First-principles data

r²SCAN gives calcium hafnium oxide (CaHfO) (#216) a crystallographic density Dx of 7.51 g/cm³, a formation energy with respect to competing phases of 544 meV atom⁻¹, an atomisation energy per atom of 5.36 eV/atom and a Fermi-level density of states of 0.36 per eV per atom.
r2SCAN+rVV10 gives CuFe2SnC2O4F12 (#15) a crystallographic density Dx of 3.43 g/cm³, a formation energy with respect to competing phases of 42 meV atom⁻¹ and an atomisation energy per atom of 4.67 eV/atom.
the RPA on the bulk modulus (on r2SCAN's orbitals) gives intermetallic LaPdCu2 (#51) a random phase approximation (RPA) bulk modulus B of 100 GPa.
HSEsol gives BaSb2Te4 (#122) a calculated E_gap of 1.4 eV.
r²SCAN gives ordered Zr0.25Ti0.75N (#221) a crystallographic density Dx of 5.89 g/cm³, a formation energy with respect to competing phases of 74 meV atom⁻¹, an atomisation energy per atom of 6.73 eV/atom and a Fermi-level density of states of 0.41 per eV per atom.
r²SCAN predicts that Hf3BN5 (R-3c) has a magnetization M of 0.0 Bohr magnetons per atom.
r²SCAN predicts that SrInO2(NO2) (#100) has a magnetization M of 0.0 Bohr magnetons per atom.
r²SCAN predicts that Cr2GaGe (P4/nmm) (remark: the magnetic order is undecided) has a highest magnetic moment on any atom of 2.68 μB, a μ_0M_s of 0.61 T and a magnitude of the spin polarization at the Fermi level of 48 %.